crystal  system  functional  remark  result
gaseous TaCl5(PH3)  name: pentachloro(phosphine)tantalum  ωB97X-D3(BJ)  -  stockholder (Hirshfeld) charge on Ta 0.50 e; minimum Hirshfeld charge on a single Cl atom -0.17 e; most positive Hirshfeld charge on a single Cl atom -0.11 e; Hirshfeld charge of the phosphine ligand 0.26 e
an extra Cu atom in amorphous Sc2O3  charge +1, mean over cells  r2SCAN  a learned potential made the glass  Bader charge of copper (Cu) at the beginning of the diffusion hop 0.60 e; total magnetisation at the starting point of the migration path 0 μ_B; Cu nearest-neighbor distance before migration 1.81 Å; network deformation energy of the glass in the initial configuration of the diffusion hop 0.81 eV
the reaction Mo(N(CH3)2)4* + H* → Mo(N(CH3)2)3* + HN(CH3)2* on Mo(110)  -  harmonic transition-state theory on optB88-vdW//rev-vdW-DF2  the same calculation in rev-vdW-DF2 missed its lab check on barriers  log10 of the forward rate constant in s⁻¹ at 200 °C, per site at unit coverages -2.0; log10 of the forward rate constant in s⁻¹ at 300 °C, per site at unit coverages 0.7; log10 of the forward rate constant in s⁻¹ at 400 °C, per site at unit coverages 2.5; log10(k_rev/s⁻¹) at 300 °C, per site at unit coverages -7.0
O-deficient orthorhombic Pca2_1 HfO2 with uncompensated vacancies on 4.69% of the O sites  stress-free, Hf32O61 cell, uniform polarization reversal through the tetragonal structure  PBEsol  not checked against measurements  activation barrier for ferroelectric switching 74.8 meV per formula unit; energy of the switched state referenced to the as-built state, dopants staying on the same sites 0.0 meV per formula unit; half the switched polarization along c 56.5 μC cm⁻²
polar orthorhombic (Pca21) HfO2  (011) film at -2% biaxial strain, uniform polarization reversal with oxygen crossing the cation planes, through Pbcm  HSE06 on r2SCAN+rVV10 geometries  not checked against measurements  activation barrier for ferroelectric switching 189.2 meV per formula unit
gas-phase reaction AsH2(NEtMe) → AsH2 + NEtMe  -  a collision-limit estimate on ωB97M-V//PBE0-D3(BJ)  not checked against measurements  upper bound on log10(k∞/s⁻¹) at 200 °C -5.0; upper bound on log10(k∞/s⁻¹) at 300 °C -0.8; upper bound on log10(k∞/s⁻¹) at 400 °C 2.1
adlayer of NiCp on Si-terminated NiSi2(111)  1.15 nm² cell  r2SCAN+rVV10//rev-vdW-DF2  not checked against measurements; lies above a mixture of thinner and denser layers in rev-vdW-DF2  E_f per adsorbate at 4.3 nm⁻² (average, referenced to Ni(s), CH4(g) and H2(g)) 6.30 eV
H-passivated Si0.75Ge0.25(001)-(2×1) strained to the Si lattice constant (−1.0%)  reaction Si2H6(g) + H* → SiH3* + SiH4(g) (exchange with a surface group; the molecule's Si atom gives one of its own H atoms to the leaving group, and takes the surface's) at a surface Si atom, 2.36 nm² cell  transition-state theory on ωB97M-V//r2SCAN+rVV10 with a CCSD(T) cluster correction  not checked against measurements; one random arrangement of the alloy  log10 of the number of barrier crossings per second per free site from the gas at 1 Torr, 400 °C -9.7; log10 of the number of barrier crossings per second per free site from the gas at 1 Torr, 600 °C -6.9; log10 of the number of barrier crossings per second per free site from the gas at 1 Torr, 800 °C -5.1; log10 of the number of barrier crossings per second per free site from the gas at 1 Torr, 1000 °C -3.8; log10 of the rate constant in s⁻¹ from the adsorbed state at 400 °C -2.4; log10 of the rate constant in s⁻¹ from the adsorbed state at 600 °C 1.0
amorphous Si3N4 with 4.3 NH2 and 4.3 NH per nm²  reaction ethanedithiol → C2H5S2* + H* (by S-H scission, opening one of the surface's Si-N bonds; ethanedithiol = 1,2-ethanedithiol), 1.16 nm² cell  HSE06-D3(BJ)//r2SCAN+rVV10  not checked against measurements; its edge-sharing tetrahedra may be unusually reactive; one patch of a glass that a learned potential made; the slab has a lower form  ΔE_r for forming the adsorbed products from the non-interacting reactants -0.83 eV
gas-phase dissociative electron attachment e⁻ + Zr(CF3)(OMe)3 → Zr(CF3)(OMe)2⁻ (rearranged) + OCH3  -  B2GP-PLYP-D3(BJ)//ωB97X-D3(BJ)  not checked against measurements  thermochemical threshold at 0 K 1.95 eV
adsorbate-free Si(100) reconstructed p(2×2) with buckled dimers  reaction Hf(NEtMe)4 → Hf(NEtMe)3* + NEtMe* (dissociative adsorption), 1.18 nm² cell  r2SCAN+rVV10  other bonds change too  difference in zero-point energy between the product and the separated reactants (product minus reactants) 0.07 eV
TiN(111) covered by 2/3 ML O + 1/3 ML OH, both on the N sites that continue the bulk lattice  O atom (bonded to Ru, and to Ti of the surface; one of 2 alike) of intact adsorbed RuO4, coverage 1.08 per nm²  PBEsol ΔSCF on r2SCAN+rVV10 geometries  its lab check passed, but had no case like this; an idealized termination; partly dissociated, with a bond stretched by over 18%; a bond of the surface opens  binding energy of the O 1s photoemission line (zero at the Fermi level, calibrated using one measured line) 530.11 eV
regular Ge–Ge bond near the Ge(001)/GeO2 interface  1.1 Å into the Ge from interface 1, total charge +1, reaction: Ge-H-Ge → Ge-Ge + H on a nearby anion  r2SCAN  one path at one site in one model; the products have a lower arrangement; not checked against measurements  E_FS − E_IS -0.30 eV
wurtzite GaN  potassium in an interstitial position (K_{i}), in the lowest form on its migration path  r2SCAN  not checked against measurements  relaxation volume at charge +1, Fermi level at the top of the valence band 22.7 Å^3; relaxation volume ΔV_rel of the +1 charge state, Fermi energy at the conduction band edge 28.4 Å^3
reactant complex (RC) for the insertion reaction CuI + SiH2 → Cu(SiH2I) in the gas phase  singlet  ωB97X-D3(BJ)  -  ΔS with respect to the free reactants at 298 K and 1 bar -137.7 J/(mol K); Hirshfeld group charge Q of the atoms originating from the first reactant -0.20 e
pristine Co(0001) compared to a-SiO2 with a surface OH density of 4.1 per nm²  initial uptake of tricarbonyl(trimethylenemethane)ruthenium after the inhibitor acetylacetone (enol) (100 Pa; a layer with a one-molecule gap in each cell wherever it stays), precursor at 10 Pa  transition-state theory on optB88-vdW//r2SCAN+rVV10 (no better than guessing on published processes)  r2SCAN+rVV10 missed its lab check on sticking probabilities; first steps on ideal surfaces, not a film's selectivity; one patch of a glass that a learned potential made; the reference surface relaxed to a lower form; the slab has a lower form; this approach missed its lab check on selectivity; uptake on Co(0001) may be too high  log10 of the uptake rate ratio of Co(0001) to SiO2 at 150 °C 4.6
oxidative attack of H2O2 on the Si–Si bond of SiH2(OH)–SiH3 (a cluster representing silicon) in water  3 further explicit waters, etchant at 1 mol/L, multistep oxidation  LC-ωPBE-D3(BJ)/SMD//B3LYP-D4  this method missed its lab check  Gibbs free energy of the product complex relative to the separated reactants at 25 °C -509.0 kJ mol⁻¹
freestanding anatase-phase (I41/amd) TiO2 nanosheet with (112) faces and 10 cation layers  bare  r2SCAN+rVV10  not checked against measurements  out-of-plane distance between metal-ion layers 1 and 2, numbered from each free surface and averaged over the two 2.283 Å; out-of-plane distance between metal-ion layers 2 and 3, numbered from each free surface and averaged over the two 2.322 Å; out-of-plane distance between metal-ion layers 3 and 4, numbered from each free surface and averaged over the two 2.322 Å; out-of-plane distance between metal-ion layers 4 and 5, numbered from each free surface and averaged over the two 2.326 Å; out-of-plane distance between metal-ion layers 5 and 6, numbered from each free surface and averaged over the two 2.326 Å
the aqueous cleavage of the Al-N bond of [Al(OH)3-NH2]⁻ (a cluster model of AlN in an alkali) by OH⁻  3 further explicit waters, etchant at 1 mol/L, hydrolysis  LC-ωPBE-D3(BJ)/SMD//B3LYP-D4  this method missed its lab check; continuum solvation is poor at so high a charge; includes the metal's uptake of water; the metal may hold too few waters  relative Gibbs energy of the pre-reactive complex (25 °C, separated reactants as zero) -5.5 kJ mol⁻¹; Gibbs energy of activation Δ‡G from separated reactants (aluminum–nitrogen bond cleavage, T = 25 °C) 3.5 kJ mol⁻¹; Gibbs free energy of the product complex relative to the separated reactants at 25 °C -22.5 kJ mol⁻¹
graphite(0001)  one impact of a neutral 5 eV Ar atom, incident at 60° from the normal, on a line that passes 1.62 Å from C at the top and 0.99 Å from C at the top, slab at 0 K  r2SCAN molecular dynamics  the total energy wasn't well conserved; one trajectory, not a mean  maximum C recoil energy in the slab 0.24 eV
alpha-AlF3(11-20)  reaction Al* + 3 F* + pyridine(g) → Al vacancy + AlF3(py)(g) (py = pyridine) at a top Al atom (originally bonded to 5 F), 1.39 nm² cell  rev-vdW-DF2//r2SCAN+rVV10  not checked against measurements  energy change of the overall reaction per etched atom 1.69 eV
junction of (0001)-oriented hcp rhenium with (110)-oriented bcc tungsten  listed from the bottom up, matched at 15:14 surface cells, strained by up to 0.7%, each crystal's close-packed rows turned from the last one's by 11°  PBEsol  the same calculation in r2SCAN missed its lab check; an idealized interface  work of adhesion between lower rhenium and upper tungsten 5.41 J/m²
amorphous organosilicate dielectric (SiCOH) averaging 0.33 methyl groups per silicon atom (simulated as Si30C10O55H30)  one NO molecule, at one cell's bottleneck, centred 1.66 Å from the nearest atom of the undisturbed glass, closest contact N to H 2.18 Å  rev-vdW-DF2 on r2SCAN+rVV10 geometries  not checked against measurements; the glass is a bond-switching model; the search can miss sites where the gas takes an electron or reacts; the barrier is only a lower bound for its path; the top is approximate, as no saddle converged  permeation activation energy E_P (maximum along the most favorable pathway through the glass, measured from the free gas) 0.38 eV; E_TS − E_min for diffusion (TS: highest point of the easiest path through the glass, min: lowest-energy site) 0.64 eV
CH3NHC* → CH2NHC* + H* on the Si-terminated CoSi2(111) surface  -  optB88-vdW//rev-vdW-DF2  the same calculation in rev-vdW-DF2 missed its lab check  intrinsic activation energy of the surface step, from the adsorbed reactant 1.69 eV
initially bare RuAl(110), after adsorbing 12.0 I per nm²  removal of one surface atom as RuI4(g), 1.00 nm² cell  RPBE//r2SCAN+rVV10  not checked against measurements; a rebuilt layer, which a real surface needn't reach; an upper bound; r2SCAN+rVV10's magnetism here may be an artefact  energy required for removal at the least strongly held site found, any ligands being taken from the surface 0.39 eV
CH3NN adsorbed on Pt(111)  -  r2SCAN+rVV10//rev-vdW-DF2  the same calculation in rev-vdW-DF2 missed its lab check  formation energy referenced to gas-phase CH4, NH3 and H2 2.46 eV
GaAs(110), with one OH on each top Ga and one H on each top As  etch step *Ga + *AsH + HF(g) + HF(g) → *Ga-F + *AsH-H + HF(g) (HF splitting its H-F bond over Ga and AsH, with a second HF as the proton's relay), 1.35 nm² cell  transition-state theory on RPBE//r2SCAN+rVV10  not checked against measurements; the products lie above the transition state; the surface is metastable, as it has a lower form  log10 of the rate constant (s⁻¹) from the adsorbed state at 25 °C -25.0; log10 of the rate constant (s⁻¹) from the adsorbed state at 250 °C -8.6; log10 of the rate constant (s⁻¹) from the adsorbed state at 600 °C 0.2
4H-SiC  tantalum in an interstitial position (Ta_{i}), net spin 1 μB at charge +4 and 0 μB at charge +3  r2SCAN  the same atoms are lower as another defect; an unsure charge correction; one charge would lose its carrier to a band; such values missed their lab check  Franck–Condon relaxation energy in charge state +4 after a vertical transition from charge state +3 0.39 eV; Huang–Rhys factor for lattice relaxation after the charge-state change +3 → +4, evaluated in charge state +4 15; effective phonon frequency ħΩ for charge state +4 in the +4/+3 configuration coordinate diagram 21 meV; Franck–Condon relaxation energy in charge state +3 after a vertical transition from charge state +4 0.46 eV; Huang–Rhys factor for lattice relaxation after the charge-state change +4 → +3, evaluated in charge state +3 16; effective phonon frequency ħΩ for charge state +3 in the +4/+3 configuration coordinate diagram 24 meV
SiO2 (amorphous, Si-CH3 coverage 4.1 nm⁻²)  etch step (*O)3Si(CH3) + HCl(g) → (*O)2SiCl(CH3) + *OH (HCl breaking the Si-O back bond), at the Si that starts bonded to O at 1.61, O at 1.64, O at 1.66 and C at 1.84 Å, whose 1.66 Å bond breaks, 1.45 nm² cell  transition-state theory on HSE06-D3(BJ)//r2SCAN+rVV10 with a CCSD(T) cluster correction  r2SCAN+rVV10 missed its lab check on barriers; may include the release of crowding strain; one patch of a glass that a learned potential made; one site of one small amorphous model  decadic logarithm of the barrier-crossing frequency per vacant site in s⁻¹ from the gas at 1 Torr and 25 °C -20.1; decadic logarithm of the barrier-crossing frequency per vacant site in s⁻¹ from the gas at 1 Torr and 250 °C -10.5; decadic logarithm of the barrier-crossing frequency per vacant site in s⁻¹ from the gas at 1 Torr and 600 °C -5.3; log10 of the rate constant in s⁻¹ for reaction from the adsorbed state at 25 °C -16.2; log10 of the rate constant in s⁻¹ for reaction from the adsorbed state at 250 °C -4.4; log10 of the rate constant in s⁻¹ for reaction from the adsorbed state at 600 °C 1.9
low-density amorphous InGaZnO4 (5.53 g/cm³) containing one interstitial O2 molecule  at a site beside a void where it rests at charge 0 as a triplet O2 molecule, with O bonded to no metal, and O bonded to no metal  HSE06  a learned potential made the glass; not checked against measurements, and a related check on crystals missed; one site in one model; includes a lasting rearrangement of the glass  defect correlation energy U_eff 0.00 eV
gas-phase dissociative electron attachment e⁻ + SeH(OEt) → SeH⁻ + OEt  -  r2SCAN-D4//ωB97X-D3(BJ)  not checked against measurements; a structure keeps a stray imaginary mode  thermochemical threshold at 0 K -0.16 eV
interstitial H in amorphous Ga-Zn-O with an Ga/Zn atomic ratio of 1/2  Fermi level at the conduction band minimum, against ½H2  DD-PBE0  a learned potential made the glass; not checked against measurements; some of its traps are shallow in r2SCAN, and may ionise in a larger cell  standard deviation of the defect formation energy across sites (q = -1) 0.25 eV